reaction MoBr* → Mo* + Br* on Mo/N-terminated β-Mo2N(001)
functional: optB88-vdW//rev-vdW-DF2
remark: the same calculation in rev-vdW-DF2 missed its lab check
activation barrier relative to the adsorbed reactant: 0.34 eV

pristine Ru(0001), band of the antisymmetric Ru-O stretch of O bonded to three Ru (4 modes per cell) at the reacting site after the step O2 → O* + O* (O2 dissociates at its O-O bond), cell area 1.0 nm²
functional: r2SCAN+rVV10
remark: not checked against measurements; the product may have lower forms
out-of-plane IR intensity per cell: 0.3 km/mol

the reaction SiHF2* → SiF2* + H* on Si-terminated tetragonal MoSi2(112)
functional: r2SCAN+rVV10//rev-vdW-DF2
remark: not checked against measurements
ΔE_r (each adsorbed species calculated separately): -0.29 eV

HfO2 in the polar orthorhombic Pca2_1 phase, (101) film with ε_xx = ε_yy = +3% in the film plane, monodomain, index 1 for the long axis, index 3 for the polarization direction relative to fluorite
functional: DFT-PBEsol
remark: not checked against measurements
elastic modulus C44: 77 GPa
elastic modulus C55: 42 GPa
elastic modulus C66: 101 GPa

amorphous In-Ga-Zn oxide (In:Ga:Zn = 3:1:1), Ga atom (bonded to 5 O; to 4 O without the defect; 3.01 Å from the defect) at an O vacancy holding two H (charge +2; as one H on metal and a hydroxyl; the missing O was bonded to 3 In and 1 Ga; nearest metals Ga at 1.7 Å, In at 2.3 Å, In at 2.6 Å, In at 2.9 Å and In at 3.3 Å)
functional: DFT-r2SCAN
remark: such values missed their lab check; a learned potential made the glass; the sign means little, as η is near 1
quadrupole interaction constant C_Q of the ⁷¹Ga nucleus: -16.0 MHz
asymmetry η_Q of the quadrupole coupling tensor: 0.93

hydroxylated monoclinic ZrO2(-111) with 4.5 bridging OH nm⁻², reaction [C4H9S]* + MoCl5 → Cl* + [C4H9S]MoCl4 at a full inhibitor layer of butanethiol (bound by BuSH + OH* → C4H9S* + H2O; 3.0 per nm²), less one molecule per cell,, 1.33 nm² supercell
functional: HSE06-D3(BJ)//r2SCAN+rVV10
remark: not checked against measurements
overall reaction energy, separated reactants to separated products: -0.24 eV

reactant complex of the gas-phase oxygen transfer Rh(acac) + N2O → RhO(acac) + N2, triplet; acac: acetylacetonate
functional: ωB97M-V//ωB97X-D3(BJ)
remark: not checked against measurements; a ground state's spin is unsure
enthalpy relative to the separated reactants at 298 K: -61.1 kJ/mol

non-crystalline InGaZnO4, Ga atom (bonded to 4 O; 3.96 Å from the defect) at an O vacancy holding two H (charge +2; as one H on metal and a hydroxyl; the missing O was bonded to 2 Ga and 1 Zn; nearest metals Ga at 2.0 Å, Zn at 2.1 Å, Ga at 2.5 Å, Ga at 3.1 Å and In at 3.4 Å)
functional: LAK on r2SCAN geometries
remark: such values missed their lab check; a learned potential made the glass; the sign means little, as η is near 1
quadrupole interaction constant C_Q of the ⁷¹Ga nucleus: 7.1 MHz

SiO2(101) (α-cristobalite, single SiOH: 4.9 nm⁻²), O atom (in a molecule with no bond to the surface; bonded to C and Si; accepting an H bond from O) of intact adsorbed SiMe3(OMe), at a coverage of 0.61/nm²
functional: r2SCAN+rVV10
r(O-C): 1.43 Å
r(O-Si): 1.68 Å
H···acceptor distance of the hydrogen bond accepted from O: 1.61 Å
height along the surface normal, measured from the adsorbate-free slab's topmost heavy atom: 1.6 Å

unsaturated bond on a Ge atom bonded to three other Ge atoms, close to the interface of GeO2 on Ge(001), model 2, 2.3 Å into the Ge from interface 1, total charge 0, reaction: Ge• + H2 → Ge-H + H
functional: DFT-r2SCAN
remark: one path at one site in one model; the released atom ends up bonded, not free; only H's modes are counted; not checked against measurements
vibrational zero-point term in the forward activation barrier for ¹H: -0.110 eV
zero-point correction to the forward migration or reaction barrier for ²H: -0.078 eV
zero-point correction to the reverse barrier with hydrogen: -0.138 eV
ZPE(transition state) − ZPE(final state) for deuterium: -0.097 eV
ΔZPE of reaction for H: 0.027 eV
zero-point energy contribution to ΔE of reaction, with deuterium: 0.019 eV

BN (F-43m), C on B's site, charge 0, spin 1/2, about C3v symmetry, nucleus: C with 3 N at 1.46 Å, part of the defect and with the most spin
functional: DFT-HSE06
remark: this charge is never the stable one
principal ¹³C hyperfine coupling constant of smallest magnitude: 135 MHz
¹³C hyperfine tensor eigenvalue with the second-largest absolute value: 135 MHz
largest-magnitude principal component of the carbon-13 HFC tensor: 349 MHz
core polarisation term of the ¹³C isotropic HFCC: -87.3 MHz

gas-phase reaction YCp2(iPr) → YCp2 + iPr
functional: ωB97M-V//PBE0-D3(BJ)
remark: not checked against measurements
bond dissociation enthalpy, ΔH_298: 263.2 kJ/mol
Gibbs free energy of reaction at 298 K and 1 bar: 206 kJ/mol
Gibbs free energy of reaction at 500 K and 1 bar: 165 kJ/mol
Gibbs free energy of reaction at 700 K and 1 bar: 125 kJ/mol

the aqueous cleavage of the Si-O bond of Si(OH)3-OAs(OH)2 (a cluster model of arsenic-doped oxide) by H3PO4, 3 further explicit waters, etchant at 1 mol/L, associative path
functional: ωB97M-V/SMD//B3LYP-D4
remark: this method missed its lab check
electronic energy of the entrance-channel complex relative to the separated-reactant asymptote: -57.2 kJ/mol
electronic energy of transition state 1 (silicon–oxygen bond formation) referenced to the infinitely separated reactants: -16.0 kJ/mol
first-intermediate (adduct) electronic energy relative to the free reactants: -20.7 kJ/mol
ΔE(TS2, H transfer) relative to separated reactants: -4.8 kJ/mol
electronic energy change on forming the second intermediate (an adduct) from the isolated reactants: -19.6 kJ/mol
electronic energy of TS3 (Si-O bond cleavage) relative to the separated reactants: -11.9 kJ/mol

an isolated pair of neutral P and Ga atoms, lowest electronic state found, classical scattering by the repulsive part of the potential, by centre-of-mass energy
functional: scalar-relativistic MP2
remark: not checked against measurements
diffusion cross-section Q⁽¹⁾ at E = 100 eV: 3.09 Å²
diffusion cross-section Q⁽¹⁾ at E = 300 eV: 1.82 Å²
diffusion cross-section Q⁽¹⁾ at E = 1000 eV: 0.951 Å²
diffusion cross-section Q⁽¹⁾ at E = 3000 eV: 0.445 Å²

clean Al(111) surface after uptake of 14.5 F atoms/nm², removal of one surface atom as AlF3(g), 0.83 nm² surface cell
functional: rev-vdW-DF2//r2SCAN+rVV10
remark: not checked against measurements; a rebuilt layer, which a real surface needn't reach; an upper bound
E_removal (easiest site found, any ligands from the surface): 2.23 eV

monoclinic HfO2(001) on amorphous SiO2, O atom (bonded to 4 Hf at 2.10 to 2.45 Å; 2.4 Å from the defect's centre; 2.5 Å into the monoclinic HfO2 from the interface) at an O vacancy (charge +1; spin moment 1 μB; 1.5 Å into the monoclinic HfO2 from the interface) in a stack
functional: PBEsol ΔSCF on HSE06 geometries
remark: atoms' shifts narrowly missed their lab check; one small model of the interface; the mean of any spin-split line
ΔBE (O 1s, same atom, with defect minus without): 0.46 eV